When CsZnPH4Br4 (space group P21/c) is calculated with DFT (r2SCAN), the shear modulus is 5 GPa and the Young's modulus is 14 GPa.
We ran DFT (r2SCAN) on Ir2O3 (space group R-3c) and found that its shear modulus is 103 GPa and its Young's modulus is 273 GPa.
We ran r²SCAN+U on KNi2AlO6 (space group P-31m) and found that its shear modulus is 36 GPa and its Young's modulus is 93 GPa.
When ordered In0.5Ga0.5Te (space group Pnma) is calculated with r²SCAN+rVV10, the shear modulus is 15 GPa and the Young's modulus is 37 GPa.
We ran r²SCAN+rVV10 on ordered Ga0.5Al0.5N (space group Pna21) and found that its shear modulus is 122 GPa and its Young's modulus is 306 GPa.
When Ta2Hf5C6O2 (space group R-3m) is calculated with DFT (r2SCAN), the shear modulus is 121 GPa and the Young's modulus is 283 GPa.
We ran DFT (r2SCAN) on Ta49Si15 (space group P1) and found that its shear modulus is 88 GPa and its Young's modulus is 232 GPa.
When OsReSi2P (space group Pbcn) is calculated with DFT (r2SCAN), the shear modulus is 131 GPa and the Young's modulus is 333 GPa.